RbK2PtO2 [Pnnm] by DFT (r2SCAN) -> net magnetic moment 0.17 μB/atom
Tb5As2O10Cl [C2/m] by r2SCAN shifted to the HSE06 gap (remark: 4f levels left out) -> onset of direct absorption at 1 per μm 4.53 eV, calculated onset above band gap 0.16 eV, onset of direct absorption at 10 per μm 4.61 eV, direct absorption at 589 nm 0.00 per μm, efficiency of an ideal solar cell 0.5 μm thick by direct absorption 0.0 %
Mg2SnCl6 [P-31m] by r2SCAN+rVV10 -> energy above hull 28 meV/atom, cohesive energy 3.53 eV/atom, density 2.89 g/cm³, formation energy with spin-orbit coupling -1.861 eV/atom
Sc2RhPtGa4 [Amm2] by DFT (r2SCAN) -> states at the Fermi level per eV per atom of its element (Sc 3d) 0.84, states at the Fermi level per eV per atom of its element (Rh 4d) 0.45, states at the Fermi level per eV per atom of its element (Pt 5d) 0.21, states at the Fermi level per eV per atom of its element (Ga 4s) 0.034, states at the Fermi level per eV per atom of its element (Ga 4p) 0.32
Rb2TcBr4Cl2 [I4/mmm] by r2SCAN+rVV10 -> hole mass (in the ab plane) 1.0 m_e, hole mass (along c) 6.2 m_e
LaNi2Cu [R-3m] by DFT (r2SCAN) -> volume 15.5 Å³/atom
Pd8GaSb2 [C2/m] by DFT (r2SCAN) -> interband ε2 (3 eV) 9.8, interband ε2 (5 eV) 6.3
Sc3ZnO [P63/m] by DFT (r2SCAN) (remark: metallic, and in good metals electrons carry most of the heat) -> bulk over shear modulus 1.74, longitudinal sound speed 6.22 km/s, transverse sound speed 3.55 km/s, mean sound speed 3.94 km/s, Debye temperature 459 K, minimum lattice thermal conductivity 1.1 W/(m K)